First-principles data

According to r2SCAN, the (11-20) surface of SnGe3 in R3m (10.6 Å film, hydrogen-capped) has an ionization potential of 4.57 eV.